Calculated properties

Calculations on the V_N–C complex in ditantalum nitride [P-31m] (energetically most favorable N site) with r2SCAN+rVV10 on rescaled r2SCAN geometries (remark: not checked against measurements; the lowest interstitial has a host atom off its site, which may take a high barrier to reach; in the undisturbed crystal it would dissolve less, bind to vacancies more strongly and perhaps move faster) yield a log10 of the vacancies per host atom needed to trap half of the C (100 °C) of -30.2, a log10 of the vacancies per host atom needed to trap half of the C (400 °C) of -16.7 and a log10 of the vacancies per host atom needed to trap half of the C (800 °C) of -10.3.
Calculations on C trapped at a vacancy of Si in TaSi2 [P6222] with r2SCAN (remark: not checked against measurements) yield a log10 of the vacancies per host atom needed to trap half of the C (100 °C) of -28.9, a log10 of the vacancies per host atom needed to trap half of the C (400 °C) of -16.7 and a log10 of the vacancies per host atom needed to trap half of the C (800 °C) of -11.1.
With r2SCAN+rVV10 on rescaled r2SCAN geometries, we obtain for the V_Ru–C complex in RuTi [Pm-3m] (remark: not checked against measurements) a log10 of the vacancies per host atom needed to trap half of the C (100 °C) of -15.0, a log10 of the vacancies per host atom needed to trap half of the C (400 °C) of -8.6 and a log10 of the vacancies per host atom needed to trap half of the C (800 °C) of -5.6.